Computed values

At the HSE06, as a correction to r²SCAN+rVV10 level, the Ba1 I4 Pb1(100) surface in C2/m shows a HSE06 depth of the valence band maximum below the vacuum level of 6.79 eV and an EA (HSE06, most stable surface) of 3.51 eV.
At the HSE06, as a correction to r²SCAN+rVV10 level, the lithium aluminum molybdate(10-1) surface in P-1 (remark: about 0.6 eV more on a face of like energy) shows a HSE06 depth of the valence band maximum below the vacuum level of 9.17 eV and an EA (HSE06) of 4.16 eV.